First-principles data

formula  symmetry  method  result  expt.
orthorhombic CoGe₂  Cmce  r2SCAN  crystallographic density Dx 8.00 g/cm³; E_hull (compound itself excluded from the hull) 60 meV per atom; cohesive energy per atom 4.17 eV atom⁻¹; total DOS at the Fermi energy 0.33 per eV per atom  CoGe2 (face-centered orthorhombic): density = 7.5 g/cm³
Li2VI4  Cmmm  r2SCAN+rVV10  crystallographic density Dx 4.65 g/cm³; E_hull (compound itself excluded from the hull) 5 meV per atom; cohesive energy per atom 3.14 eV atom⁻¹  -
orthorhombic LiAuGeO₄  Imma  r2SCAN  crystallographic density Dx 6.90 g/cm³; E_hull (compound itself excluded from the hull) 105 meV per atom; cohesive energy per atom 4.14 eV atom⁻¹  -
NO  Cmcm  r2SCAN+D4  crystallographic density Dx 1.53 g/cm³; E_hull (compound itself excluded from the hull) 485 meV per atom; total DOS at the Fermi energy 0.02 per eV per atom  NO (solid, P21/c): density = 1.46 g/cm³ (98 K, calculated from X-ray cell, X-ray diffraction)
rhombohedral NaCaAgC₄  R3m  r2SCAN  crystallographic density Dx 2.39 g/cm³; E_hull (compound itself excluded from the hull) 379 meV per atom; cohesive energy per atom 4.95 eV atom⁻¹  -
orthorhombic LaFeNi₄  Cmmm  r2SCAN  crystallographic density Dx 8.24 g/cm³; E_hull (compound itself excluded from the hull) 8 meV per atom; cohesive energy per atom 4.74 eV atom⁻¹; total DOS at the Fermi energy 0.53 per eV per atom  -
hexagonal LuAlO₃  P6₃/mmc  r2SCAN  crystallographic density Dx 7.35 g/cm³; E_hull (compound itself excluded from the hull) 83 meV per atom; cohesive energy per atom 6.82 eV atom⁻¹  LuAlO3 (perovskite, Pnma): density = 8.34 g/cm³ (single crystal)
monoclinic LuPaIr₂  Cm  r2SCAN  crystallographic density Dx 16.11 g/cm³; E_hull (compound itself excluded from the hull) 11 meV per atom; cohesive energy per atom 7.24 eV atom⁻¹; total DOS at the Fermi energy 0.83 per eV per atom  -
rhombohedral RbGeBr3  R3m  PBE  crystallographic density Dx 3.49 g/cm³; E_hull (compound itself excluded from the hull) 12 meV per atom; cohesive energy per atom 2.82 eV atom⁻¹  -
orthorhombic Mn₂CrVO₈  Immm  r2SCAN+U  crystallographic density Dx 4.95 g/cm³; E_hull (compound itself excluded from the hull) 30 meV per atom  -
Ta2PdH2  I4/mmm  PBE  crystallographic density Dx 14.23 g/cm³; E_hull (compound itself excluded from the hull) 30 meV per atom; cohesive energy per atom 5.10 eV atom⁻¹; total DOS at the Fermi energy 0.37 per eV per atom  -
Ba2TiSnS6  P-3m1  r2SCAN+rVV10  crystallographic density Dx 4.39 g/cm³; E_hull (compound itself excluded from the hull) 73 meV per atom; cohesive energy per atom 4.73 eV atom⁻¹  -
tetragonal EuY₂S₄  I-42d  r2SCAN  crystallographic density Dx 5.04 g/cm³; E_hull (compound itself excluded from the hull) 56 meV per atom; cohesive energy per atom 5.57 eV atom⁻¹  EuY2S4 (Th3P4 type, I-43d): density = 5 g/cm³ (pycnometer)
tetragonal ThNi₈Si₅  I4/mcm  r2SCAN  crystallographic density Dx 8.10 g/cm³; E_hull (compound itself excluded from the hull) 16 meV per atom; cohesive energy per atom 5.39 eV atom⁻¹; total DOS at the Fermi energy 0.57 per eV per atom  -
hexagonal SrTe  P6₃/mmc  PBE  crystallographic density Dx 4.68 g/cm³; cohesive energy per atom 3.74 eV atom⁻¹  SrTe (Fm-3m): cohesive energy = 165 kcal/mol; SrTe (rock-salt, Fm-3m): density = 4.83 g/cm³
marcasite-type MnSb₂  Pnnm  r2SCAN+rVV10  crystallographic density Dx 6.98 g/cm³; E_hull (compound itself excluded from the hull) 29 meV per atom; cohesive energy per atom 3.15 eV atom⁻¹; total DOS at the Fermi energy 0.33 per eV per atom  -